[r2SCAN+rVV10] hydroxylated (101) face of α-cristobalite SiO₂ with 4.9 OH nm⁻² present as single silanols, loss peak (mostly the O-H stretch of hydrogen-bonded OH bonded to Si and Ta) in the infrared difference spectrum (after less before, reacting groups only, field normal to the surface, 20 cm-1 line width) of the step Ta-O-H* + HfCl4 → Ta-O-HfCl3* + HCl (earlier: TaCl5 binds at O-H and loses Cl as HCl, then H2O replaces the grafted group's Cl with OH, releasing HCl (four times)), 1.6 nm² supercell (remark: such values missed their lab check in r2SCAN+rVV10; the product may have lower forms): harmonic wavenumber = 3661 cm-1
[r²SCAN] alpha-quartz GeO2 (space group P3121), P on Ge's site next to a vacancy of O, charge -1, C1 symmetry, local vibrational mode: the 6th highest of 7, mostly of atoms other than the defect's P, in a phonon gap (remark: its lab check passed, but had no case like this): harmonic wavenumber = 386 cm-1
[rev-vdW-DF2] amorphous InGaZnO₄ surface model (OH coverage = 6.9 nm⁻²), band of the rock of CH3 bonded to C (mixed with the rock of CH2 bonded to C and N; the higher in wavenumber of 2 such; one mode per cell) at the reacting site before the step O-SiH2(NEt2)* + H2O → O-SiH2(OH)* + HNEt2 (earlier: SiH2(NEt2)2 binds at O-H and loses NEt2 as HNEt2), 1.2 nm² supercell (remark: such values missed their lab check in r2SCAN+rVV10; one small patch, and a learned potential made the glass): harmonic wavenumber = 1096 cm-1
[r2SCAN+rVV10] OH-covered monoclinic HfO₂(-111) (2.3 terminal OH nm⁻², 2.3 bridging OH nm⁻²), band of the Hf-O stretch of OH bonded to two Hf (mixed with the antisymmetric Hf-O stretch of O bonded to four Hf; antisymmetric Hf-O stretch of O bonded to C and two Hf; one mode per cell) at the reacting site after the step O-H* + Hf(OMe)4 → O-Hf(OMe)3* + MeOH, 1.3 nm² supercell (remark: such values missed their lab check in r2SCAN+rVV10; the product may have lower forms; less sure, as it couples to atoms that were held): harmonic wavenumber = 507 cm-1, harmonic wavenumber with D in place of H = 493 cm-1